First-principles data

| crystal | symmetry | theory | remark | formation energy [eV per atom] |
|---|---|---|---|---|
| Hf<sub>4</sub>WC<sub>5</sub> | R-3m | DFT (PBEsol) | - | -0.8 |
| Mo<sub>3</sub>InTe<sub>3</sub> | P6<sub>3</sub>/m | DFT-LDA | - | -0.2 |
| Zn<sub>4</sub>SiIBr<sub>3</sub> | P-43m | DFT-LDA | - | -0.1 |
| K<sub>2</sub>Mg<sub>2</sub>PSb | P3m1 | PET-MAD-S 1.6 (machine-learned potential) | - | -0.5 |
| HfSnSi<sub>2</sub>O<sub>8</sub> | Immm | RPBE | - | -2.3 |
| WMoSe<sub>2</sub>Te<sub>2</sub> | P-6m2 | MACE-MPA-0+D3(BJ) (machine-learned potential) | - | -0.4 |
| 2H-Si<sub>0.5</sub>Ge<sub>0.5</sub> | - | DFT (PBE) | - | 0.0 |
| WC-type tantalum arsenide | - | revTPSS | - | -0.6 |
| Rb<sub>4</sub>PCl | P-6m2 | RPBE | doubtful: it includes the strain energy of another functional's geometry | -0.6 |
| Ge<sub>2</sub>BiGaTe<sub>5</sub> | P3m1 | PET-MAD-S 1.6 (machine-learned potential) | doubtful: it includes the strain energy of another functional's geometry | -0.1 |
| YAlN<sub>2</sub> | P3m1 | DFT (r2SCAN) | - | -1.4 |
| Ge<sub>3</sub>Hf<sub>3</sub>N<sub>8</sub> | P-6 | DFT (PBE) | doubtful | -0.6 |